Computed values

m-HfO$_2$, Lu–Si defect pair (Lu$_{Hf}$–Si$_{Hf}$), charge -1, C1 symmetry, local vibrational mode: the highest of 2, mainly a stretch of O-Si by HSE06 at r2SCAN's lattice (remark: its lab check passed, but had no case like this) → harmonic wavenumber 965 cm-1
otherwise H-covered Si(001)-2×1, band of the rock of GeH3 bonded to Ge (4 modes per cell) at the reacting site after the step Ge2H6(g) → GeH3* + GeH3* (at neighbouring atoms of two dimers in one row (bare Ge and bare Ge)), 2.4 nm² cell by r2SCAN+rVV10 (remark: the product may have lower forms) → harmonic wavenumber (intensity-weighted mean) 458 cm-1, harmonic wavenumber with D in place of H 336 cm-1
(101)-oriented alpha-cristobalite SiO$_2$ with 4.9 Q3 Si-OH surface sites per nm², band of the symmetric C-H stretch of CH3 bonded to Si (one mode per cell) at the reacting site after the step O-H* + SiMe2(NMe2)2 → O-SiMe(NMe2)2* + CH4, 1.6 nm² per periodic cell by rev-vdW-DF2 (remark: such values missed their lab check in r2SCAN+rVV10; the product may have lower forms) → harmonic wavenumber 2931 cm-1
sapphire (Al$_2$O$_3$), C–F defect pair (C$_{Al}$–F$_{O}$), charge +2, C1 symmetry, local vibrational mode: the 2nd highest of 3 by PBEsol at r2SCAN's lattice (remark: its lab check passed, but had no case like this) → harmonic wavenumber 1376 cm-1